First-principles data

Within GGA-PBEsol, rutile TiO2 with 2 Al for Ti and 1 O vacancy in 8 formula units (lowest arrangement found, (100) film at +1% biaxial strain, space group P1) (remark: not checked against measurements) is found to have a calculated band gap of 2.2 eV. electron-attachment-induced PH3 loss from gas-phase BH(PH3) giving BH⁻ was studied in PBE0-D3(BJ)//ωB97X-D3(BJ) (remark: not checked against measurements), where its thermochemical threshold energy at 0 K equals 1.00 eV. F on O's site in amorphous InGaZnO4 (at an O site originally bonded to Ga at 1.92 Å, Zn at 1.94 Å, Zn at 1.99 Å, Zn at 2.06 Å, Fermi level at the conduction band minimum, against ½F2 and ½O2) was studied in r²SCAN (remark: a learned potential made the glass; not checked against measurements; one site in one model), where its formation energy (charge +1) equals -0.49 eV. Within PBE0-D3(BJ)//ωB97X-D3(BJ), the gas-phase dissociative electron attachment e⁻ + Ga(iPr)3 → Ga(iPr)2 + iPr⁻ (remark: not checked against measurements) is found to have a thermochemical threshold energy at 0 K of 3.01 eV. the isolated neutral He–Rh diatomic system (lowest-lying state found, central collision (b = 0), energy in the centre-of-mass frame) was studied in scalar-relativistic MP2 (remark: not checked against measurements), where its distance of closest approach (at 1 eV) equals 1.428 Å, its distance of closest approach (at 10 eV) equals 1.060 Å, its distance of closest approach (at 30 eV) equals 0.850 Å, its distance of closest approach (at 100 eV) equals 0.621 Å, its distance of closest approach (at 300 eV) equals 0.4401 Å and its distance of closest approach (at 1000 eV) equals 0.270 Å. An O atom (bonded to 4 In at 2.16 to 2.32 Å) in amorphous In-Ga-Zn oxide (In:Ga:Zn = 10:1:1) (defect-free, quenched sample 2) was studied in r²SCAN (remark: such values missed their lab check; a learned potential made the glass), where its quadrupole coupling C_Q of ¹⁷O equals 2.62 MHz and its field-gradient asymmetry η equals 0.13. Within optB86b-vdW, a bilayer of α-In2Se3-type In2S3 (fourfold side down) in AbBcA AbBcA stacking (stacking listed bottom to top, anions in uppercase) (remark: not checked against measurements; rough, as the gap is nearly or fully closed; a layer's own planes slip at some shifts, so it may keep its form only by symmetry) is found to have an electrostatic potential step (vacuum above minus below) of -2568.5 mV. gaseous ClNO (name: nitrosyl chloride) was studied in ωB97X-D3(BJ), where its Hirshfeld charge on the N atom equals 0.15 e, its Hirshfeld charge on the O atom equals 0.02 e and its Hirshfeld charge on the Cl atom equals -0.17 e. an isolated pair of neutral Si and Rb atoms (lowest electronic state found, relative to the separate atoms) was studied in scalar-relativistic r2SCAN (remark: not checked against measurements), where its interaction energy (1.8 Å apart) equals 5.493 eV, its interaction energy (2 Å apart) equals 2.592 eV, its interaction energy (2.2 Å apart) equals 1.039 eV, its interaction energy (2.4 Å apart) equals -0.312 eV and its interaction energy (2.6 Å apart) equals -1.116 eV. A Zn atom (neighbours O at 1.94, 1.97, 1.98 and 2.07 Å; nearest metal Zn at 2.77 Å; 4.98 Å from the defect) at an O vacancy (charge +1; the missing O was bonded to 1 Ga and 2 Zn; nearest metals Ga at 1.9 Å, Zn at 2.1 Å, Zn at 2.5 Å, Zn at 3.2 Å and Ga at 3.3 Å) in amorphous In-Ga-Zn oxide (In:Ga:Zn = 1:1:2) was studied in r²SCAN (remark: a learned potential made the glass; this form is never the stable one in HSE06), where its net s spin on the atom (in its PAW sphere) equals 0.002 electrons, its net p spin on the atom (in its PAW sphere) equals 0.002 electrons and its net d spin on the atom (in its PAW sphere) equals 0.003 electrons. adsorbed COH on Al-terminated θ-CuAl2(001) was studied in r2SCAN+rVV10//rev-vdW-DF2 (remark: the same calculation in rev-vdW-DF2 missed its lab check), where its formation energy (against CH4(g), H2O(g) and H2(g)) equals 2.27 eV. the isolated neutral Sc–Lu diatomic system (lowest-lying state found, classical elastic scattering, repulsive part of the interaction, vs. relative kinetic energy) was studied in scalar-relativistic CCSD(T) (remark: not checked against measurements), where its momentum-transfer cross section (at 100 eV) equals 4.15 Å², its momentum-transfer cross section (at 300 eV) equals 2.58 Å² and its momentum-transfer cross section (at 1000 eV) equals 1.42 Å². Within RPBE on rescaled PBEsol geometries, the open step along [11-2] on the (111) surface of Cu [Fm-3m] (vicinal model: unreconstructed (465), single-height steps, terrace width = 12.6 Å) (remark: such dipoles came out smaller than the few measured ones) is found to have a step dipole moment per period (positive if it lowers the work function) of 0.257 D. The point defect B_i in Si-I (charge +1, atom: B with 5 Si at 2.02 to 2.25 Å, part of the defect) was studied in HSE06 ΔSCF on r2SCAN geometries (remark: such values missed their lab check, which had only other elements; one k-point can split like atoms by about 0.3 eV), where its core-level B 1s binding-energy shift (relative to B on Si's site at charge -1) equals 1.77 eV. The reaction BH3(g) → BH2* + H* (dissociative adsorption) at the two atoms of one dimer (bare Si and bare Si) on clean Si(001)-2×1 with one Sn atom at the nearest top-layer site of the same type, not bonded to the site (surface cell area 2.36 nm²) was studied in RPBE//r2SCAN+rVV10 (remark: r2SCAN+rVV10 missed its lab check on barriers), where its activation barrier (from the adsorbed state) equals 0.10 eV, its transition-state energy (relative to the separated reactants) equals -1.51 eV and its reverse barrier equals 0.04 eV. Within r2SCAN with HSE06 band edges, the point defect Nb_Si in 4H-SiC (2a site, CN = 4 (C), d_avg = 1.88 Å) is found to have a zero phonon line (hole capture at charge 0) of 2.26 eV, a relaxation energy (hole capture at charge 0) of 0.36 eV, a mean phonon energy (hole capture at charge 0) of 84 meV, a lower bound on the Huang Rhys factor (hole capture at charge 0) of 4.3, a classical barrier to nonradiative capture (hole capture at charge 0) of 2.50 eV and an emission width at 300 K (hole capture at charge 0) of 0.43 eV. the reaction SnF(OH)2(g) + e⁻ → SnF(OH)⁺(g) + OH(g) + 2e⁻ was studied in ωB97M-V//ωB97X-D3(BJ) (remark: not checked against measurements), where its thermochemical threshold energy at 0 K equals 11.87 eV. Within DFT-LDA, layered hexagonal (held flat) AlN with Sc on 25% of the cation sites (clamped to the wurtzite phase's (0001) plane at +1% biaxial strain, one quasi-random Al36Sc12N48 cell) (remark: not checked against measurements) is found to have a lattice constant a of 3.235 Å and a lattice constant c of 4.354 Å. the gas-phase reaction BiH2(OiPr) → BiH2 + OiPr was studied in a collision-limit estimate on CCSD(T)//PBE0-D3(BJ) (remark: not checked against measurements), where its log10 of an upper bound on the high-pressure rate constant in s⁻¹ (200 °C) equals -8.2, its log10 of an upper bound on the high-pressure rate constant in s⁻¹ (300 °C) equals -3.6 and its log10 of an upper bound on the high-pressure rate constant in s⁻¹ (400 °C) equals -0.3. Within r²SCAN, HfO2 in the tetragonal P42/nmc phase (ε_xx = ε_yy = +2% referred to the polar phase's (011) plane, this phase's own lowest-energy orientation) (remark: not checked against measurements; the tetragonal cell is distorted, and is tetragonal only on average) is found to have a mean optical permittivity of 4.66. Within transition-state theory on RPBE//r2SCAN+rVV10, the reaction O-H* + InCl3 → O-InCl2* + HCl (first ligand exchange) on α-cristobalite SiO2(101) surface with 4.9 single silanol groups/nm² (1.63 nm² surface cell) (remark: r2SCAN+rVV10 missed its lab check on barriers; the products lie above the transition state) is found to have a log10 of the rate of crossing the barrier in s⁻¹ (from the gas at 1 Torr, per free site, 400 °C) of -3.0, a log10 of the rate constant of crossing the barrier in s⁻¹ (from the adsorbed state, 100 °C) of 0.1, a log10 of the rate constant of crossing the barrier in s⁻¹ (from the adsorbed state, 200 °C) of 2.6, a log10 of the rate constant of crossing the barrier in s⁻¹ (from the adsorbed state, 300 °C) of 4.3 and a log10 of the rate constant of crossing the barrier in s⁻¹ (from the adsorbed state, 400 °C) of 5.4. Within r2SCAN-D4/SMD//B3LYP-D4, the wet-chemical oxidation of the silicon–germanium bond in SiF3–GeH3 (SiGe cluster model) by aqueous peracetic acid (stepwise oxidative pathway, 1 M etchant, 3 added explicit waters) (remark: this method missed its lab check) is found to have a Gibbs energy of the reactant complex relative to the separated reactants (25 °C) of 26.0 kJ/mol, a Gibbs energy of the first transition state relative to the separated reactants (Si-O forms and H transfer, 25 °C) of 26.6 kJ/mol, a Gibbs energy of the intermediate relative to the separated reactants (adduct, 25 °C) of 11.6 kJ/mol, a Gibbs energy of the second transition state relative to the separated reactants (Ge-O forms, Si-Ge breaks, O-O breaks and H transfer, 25 °C) of 3.1 kJ/mol and a Gibbs energy of the product complex relative to the separated reactants (25 °C) of -447.9 kJ/mol. Within r²SCAN, an In atom (with a share of the trapped electrons; neighbours O at 2.16, 2.19, 2.22 and 2.28 Å; nearest metal Zn at 2.77 Å; 1.89 Å from the defect) at an O vacancy (charge 0; the missing O was bonded to 2 In and 2 Zn; nearest metals Zn at 1.5 Å, In at 1.9 Å, In at 2.4 Å, Zn at 2.6 Å and Zn at 3.0 Å) in amorphous In-Zn-O with In:Zn = 1:3 (remark: not checked against measurements; a learned potential made the glass; it may ionize in a larger cell; includes a lasting rearrangement of the glass; with the core hole its sign may differ) is found to have an initial-state In 1s binding-energy shift (relative to its element's mean in the defect-free film) of 0.12 eV and an initial-state In 1s binding-energy shift (relative to the same atom without the defect) of 0.16 eV. the surface reaction between Al(CH3)3* and RuCl2(CO)3* giving Al(CH3)3Cl* and RuCl(CO)3* on ruthenium (0001) was studied in harmonic transition-state theory on rev-vdW-DF2 (remark: this method missed its lab check on barriers; a bond is so stretched that an adsorbate may be little more than its pieces; only an estimate, as no saddle converged; further bonds break past the saddle), where its log10 of the backward rate constant in s⁻¹ (300 °C, per site at unit coverages) equals -1.0.